Calculations on the reaction MoCl5* + B* → MoCl4* + BCl* on Mo(110) with harmonic transition-state theory on optB88-vdW//rev-vdW-DF2 (remark: the same calculation in rev-vdW-DF2 missed its lab check on barriers; a lower path, on which other bonds change too, may exist; only an estimate, as no saddle converged) yield a common logarithm of the rate constant of the forward reaction in s⁻¹ per site, at 200 °C and unit coverages of 6.1, a common logarithm of the rate constant of the forward reaction in s⁻¹ per site, at 300 °C and unit coverages of 7.4, a common logarithm of the rate constant of the forward reaction in s⁻¹ per site, at 400 °C and unit coverages of 8.2 and a log10 of the reverse rate coefficient in s⁻¹ per surface site at 300 °C, for unit coverages of the reacting species of 0.1.
Calculations on the reaction CH3CH2C(O)CHCHCHC* + O* → CH3CH2C(O)CHCCHC* + OH* on Ru(0001) with harmonic transition-state theory on r²SCAN+rVV10//rev-vdW-DF2 (remark: the same calculation in rev-vdW-DF2 missed its lab check on barriers) yield a common logarithm of the rate constant of the forward reaction in s⁻¹ per site, at 200 °C and unit coverages of -3.1, a common logarithm of the rate constant of the forward reaction in s⁻¹ per site, at 300 °C and unit coverages of -0.3, a common logarithm of the rate constant of the forward reaction in s⁻¹ per site, at 400 °C and unit coverages of 1.7 and a log10 of the reverse rate coefficient in s⁻¹ per surface site at 300 °C, for unit coverages of the reacting species of 3.7.